Calculated properties

FeNiSe4 in C2/m, No. 12, freestanding sheet, 1 monolayer / r²SCAN / work function: 5.26 eV
TiAuAl, (11-20) film, about 11 Å thick / GGA-PBEsol / lattice constant a: 2.965 Å / lattice constant b: 7.540 Å / mean distance to the nearest neighbour: 2.622 Å / height between the outermost atoms: 9.045 Å
Li2MnTeO6 in C2, neutral O vacancy (site 2 of 3), 30-atom cell, from the pure elements / r²SCAN+rVV10 (remark: doubtful: it includes the strain energy of another functional's geometry) / defect formation energy: 2.81 eV
ordered Cs0.25Rb0.75BrF in Amm2, No. 38 / LAK (remark: doubtful: it includes the strain energy of another functional's geometry) / energy of formation: -2.10 eV per atom
cubic perovskite RbUO3, sodium at the rubidium position, 1 out of 8 / LDA+U / net spin moment of the cell: 8 μB / largest spin moment on one atom: 0.852 μB
Ti6GeSi2 in P31m, neutral Ti vacancy (4-fold site), 54-atom cell / r²SCAN+SOC / density of states within about 0.4 eV of the Fermi level: 0.696 states/eV per atom
CdSn4Te5 in I4, No. 79, (1 1 0) facet, slab thickness = 20.9 Å / GGA-PBEsol / ionization potential: 4.29 eV
RhNiP in P4/nmm, No. 129, (1 0 0) facet, slab thickness = 3.5 Å / r²SCAN / work function: 4.82 eV
PdPt5AlIn in Immm, No. 71 / SCAN+rVV10 / calculated band gap: 0.00 eV
TiRhCo2 in P4/mmm, No. 123 / GGA-PBEsol / density of states within about 0.4 eV of the Fermi level: 1.286 states/eV per atom
Mn3Cr5Fe3Si5 in R3m, No. 160 / DFT-LDA (remark: doubtful) / net moment: 0.07 μB per atom
ordered NbAs0.125P0.875 in Amm2, No. 38, bismuth at the phosphorus position (site 3 of 5), 1 out of 14 / r²SCAN+SOC / density of states within about 0.4 eV of the Fermi level: 0.269 states/eV per atom
CuAsO4 in I41md, No. 109 / GGA-PBEsol / energy of formation: -0.91 eV per atom
YZn2Ga2 in P4/nmm, No. 129 / r²SCAN+SOC (remark: doubtful: it includes the strain energy of another functional's geometry) / energy of formation: -0.51 eV per atom
TiTaWAl in F-43m, No. 216, zirconium at the titanium position, 1 out of 8 / BEEF-vdW / density of states within about 0.4 eV of the Fermi level: 0.657 states/eV per atom
Sr2Ag3Zn4Sn in C222, No. 21, cadmium at the zinc position (site 1 of 3), 1 out of 12 / r²SCAN / substitution energy: -0.03 eV